DFT results

amorphous InGaZnO4 of low density (4.75 g/cm³), Zn atom (bonded to 3 O; 2.52 Å from the defect) at interstitial H (charge -1; as a hydroxyl; nearest metals Zn at 2.5 Å, Zn at 2.5 Å, Zn at 3.2 Å, Ga at 3.6 Å and In at 3.6 Å) | r2SCAN (remark: not checked against measurements; a learned potential made the glass; metals trap two of the electrons, and in HSE06 such forms are almost never as stable as charge +1; without the cell's charged background, about 0.2 eV higher per unit of positive charge; with the core hole its sign may differ) | Zn 1s binding energy shift in the initial-state approximation, relative to the Zn mean in the pristine film: 0.11 eV | Zn 1s BE shift (initial state only, same atom, defective minus pristine): -0.13 eV